| Crystal | Symmetry | System | Functional | Remark | Total spin magnetic moment of the cell [Bohr magnetons] | Largest atomic spin magnetic moment [Bohr magnetons] |
|---|---|---|---|---|---|---|
| In4P3Sb | P-43m | neutral In vacancy, 32-atom cell | LDA | doubtful | 0.000 | 0.000 |